Crystal & Symmetry & System & Theory & Remark & Result \\
\hline
Ru₄Al & I4/m, No. 87 & - & r²SCAN & - & calculated electronic band gap 0.00 eV \\
SrHf₃N₄ & P6₃/mmc, No. 194 & neutral point defect Nᵢ, 48-atom cell, μi = μi(pure element) & SevenNet-l3i5 (machine-learned potential) & - & energy of formation 1.70 eV \\
Rh₂CuAl₈(010) surface & C2/m, No. 12 & film 13.6 angstroms in thickness & OFR2 & doubtful: it includes the strain energy of another functional's geometry & surface energy σ 1.11 J/m2 \\
Pd6CuZn2 & Fmmm & - & r²SCAN & - & lattice constant a 4.046 Å; lattice constant b 10.34 Å; lattice parameter c 12.13 Å \\